Computed values

We ran r²SCAN+rVV10 on a surface Cu atom (bonded to 7 Cu, and to Cl of the adsorbate; 0.1 Å above the adsorbate-free surface's top heavy atom; one of 2 alike) beside the adsorbed product of the step SiH2Cl2 → SiH2Cl* + Cl* on pristine Cu(110) (coverage = 0.93/nm2) (remark: the product may have lower forms) and found that its smallest bonded Cu–Cu distance is 2.48 Å, its max. Cu-Cu bond distance is 2.57 Å and its bond length between surface Cu and adsorbate Cl is 2.24 Å. We ran HSE on Al on Si's site next to Ti on Hf's site in HfSiO4 (space group I41/amd) (charge 0, spin 1/2, about Cs symmetry, nucleus: O with 1 Si at 1.63 Å, 1 Hf at 2.10 Å and 1 Ti at 2.26 Å, 2.7 Å from the atom with the most spin, mean of 2 alike) and found that its site-projected net spin of p character (PAW sphere) is 0.020 electrons. We ran r²SCAN with HSE06 band edges on the Ga(Al) defect in ordered In0.5Al0.5P (space group P-4m2) (growth conditions chosen to minimise the dopant's formation energy, chemical potentials of -0.29 eV (Ga) and -0.74 eV (Al) referenced to the elements) (remark: not checked against measurements) and found that its E_form at the VBM (q = 0) is 0.06 eV and its defect formation enthalpy with the Fermi energy at midgap is 0.06 eV. When La/V co-substituted rutile TiO2 (1 La and 1 V per 16 f.u., each replacing one Ti) (most stable arrangement identified, P1 cell fully relaxed at 0 GPa) is calculated with r²SCAN+rVV10 (remark: not checked against measurements; the rutile cell is partly reconstructed; the rutile cell can't hold a distortion that may lower it), the VBM O fraction is 0.97, the normalized projection of the CBM onto V atoms is 0.45, the normalized projection of the CBM onto Ti atoms is 0.44 and the normalized projection of the CBM onto O atoms is 0.11. When the reaction 5 ZrCp2Cl2(g) + Si2Cl6(g) → ZrSi2(s) + 4 ZrCl4(g) + 25 C2H2(g) is calculated with r²SCAN+rVV10//rev-vdW-DF2 (remark: this method missed its lab check, putting depositions too far uphill), the electronic contribution to the reaction energy is 63.86 eV, the ΔrG at 200 °C, pi = 1 bar for every gas is 42.31 eV, the ΔrG at 300 °C, pi = 1 bar for every gas is 38.35 eV and the ΔrG at 400 °C, pi = 1 bar for every gas is 34.36 eV. We ran r²SCAN on a metal with a share of the trapped electrons at interstitial H (charge -1; with two electrons trapped on metals) in amorphous oxide with a metal composition of In:Ga:Zn = 1:1:2 (remark: such values missed their lab check; a learned potential made the glass; some sites may ionize in a larger cell; some sites aren't minima in HSE06; most sites include a lasting rearrangement of the glass; most sites are probably less stable than at charge +1) and found that its arithmetic mean of the unsigned ⁷¹Ga quadrupole couplings C_Q (eQV_zz/h) at 8 such gallium sites is 21.2 MHz, its lowest gallium-71 quadrupolar coupling magnitude C_Q across 8 sites where the atom is gallium is 8.1 MHz, its magnitude of the strongest ⁷¹Ga NMR quadrupolar coupling C_Q among 8 such Ga sites is 30.7 MHz and its site-to-site variation (1σ) in the magnitude of the ⁷¹Ga nuclear quadrupole coupling constant C_Q among 8 gallium sites is 6.3 MHz. We ran optB88-vdW//rev-vdW-DF2 on Al-precovered Rh(211) (5.6 Al per nm²) with adsorbed Al(CH3)3 (1.07 nm² surface supercell) (remark: the same calculation in rev-vdW-DF2 missed its lab check on clean surfaces; a pose with a barely broken bond is lower; an adsorbed state may be short-lived; it may split as it lands) and found that its E_ads (negative if bound) is -1.40 eV and its change in E_ads with respect to the pristine surface (positive = less strongly bound) is 0.84 eV. We ran PBEsol on HSE06 geometries on the H(i)–Al(Zr) complex in ordered Hf0.5Zr0.5O2 (space group Pc) (polar orthorhombic phase, Hf and Zr in alternate (001) planes, charge -1, spin 1/2, about C1 symmetry, nucleus: Zr with 7 O at 2.06 to 2.28 Å, 3.47 Å from the atom with the most spin) (remark: hardly checked against measurements for such a metal; this charge is never the stable one; the orbital term is left out, and may be large; the isotropic part lacks core polarization) and found that its ⁹¹Zr anisotropic hyperfine coupling constant b (A∥ = a + 2b) is -3.20 MHz.